[B3LYP-D4/C-PCM with 12 explicit outer waters] aqueous-phase [B(C₂O₄)(OH)(H₂O)], tetrahedral, singlet, ligand bound by 2 carboxyl O; ligand, in any protonation state: oxalate (remark: a species often fell apart among outer waters): average bond distance between B and the carboxyl O of the ligand = 1.525 Å, average B–O(hydroxide) bond length = 1.399 Å, mean B–O(aqua) distance = 1.467 Å, number of hydrogen bonds accepted from the solute by outer-shell water molecules = 3, number of hydrogen bonds accepted from outer-sphere water molecules = 3